First-principles data

SrLi2SiTe4 (I-42m, tetragonal)
functional: diffusion Monte Carlo on cohesion (with LDA's fixed nodes, against r2SCAN)
DMC correction to E_coh: 0.12 eV per atom

Ba3SrMg2Si4O14 (Cm)
functional: HSE06 hybrid DFT
theoretical minimum direct band gap: 6.41 eV

Al2SrSb2O7 (R-3, rhombohedral)
functional: derived from diffusion Monte Carlo on cohesion (with LDA's fixed nodes) and from the RPA on formation and cohesion (on r2SCAN's orbitals)
RPA underestimation of the cohesive energy: 0.21 eV per atom

half-Heusler MgNiBi (F-43m)
functional: the relaxation of a second structure type (r2SCAN)
E_g(ZrBeSi-type) − E_g(original phase) at the DFT level: 0.00 eV
volume change on transformation to the ZrBeSi-type structure: -3.2 %

LiCdPS4 (I-4)
functional: r2SCAN meta-GGA
average volume per atom: 23.6 A^3/atom

SrBa3O4 (Amm2, orthorhombic)
functional: r2SCAN meta-GGA
theoretical bandgap energy: 2.57 eV

Rh3PuB2 (P6/mmm, hexagonal)
functional: r2SCAN meta-GGA
E_f: -0.70 eV per atom

Fe13Si3 (Pm-3m, cubic)
functional: r2SCAN meta-GGA
average volume per atom: 11.3 A^3/atom

GaMg2AgTe4 (I-42m, tetragonal)
functional: r2SCAN+rVV10
crystallographic density D_x: 4.81 g/cc
formation energy with respect to competing phases: 15 meV per atom
cohesion energy: 3.13 eV per atom

CrAlSbO6 (P42nm, tetragonal)
functional: HSE06 hybrid DFT
E_f: -2.05 eV per atom

CrZrAs2 (P-3m1, trigonal)
functional: r2SCAN meta-GGA
largest site-resolved magnetic moment: 3.01 μ_B
J_s: 0.00 T
Fermi-level spin polarization magnitude: 0.00 %
energy advantage of parallel spin alignment over the best alternative arrangement: -18 meV per magnetic atom

Mn2B3 (Cmcm, orthorhombic), (131)-oriented surface
functional: r2SCAN meta-GGA
work function: 4.82 eV

Eu2IrGa3 (Cm)
functional: r2SCAN meta-GGA
shear elastic modulus: 23.5 GPa
E-modulus: 62 GPa

Al3RuZr2 (P63/mmc, hexagonal), (11-20)-oriented surface
functional: r2SCAN meta-GGA
work function: 4.03 eV

Cs6Na2MnW6O24·12H2O (R-3m)
functional: r2SCAN+U+rVV10
shear elastic modulus: 10 GPa
E-modulus: 29 GPa

Ti5B6 (Cmmm, orthorhombic)
functional: r2SCAN meta-GGA
E_f: -0.95 eV per atom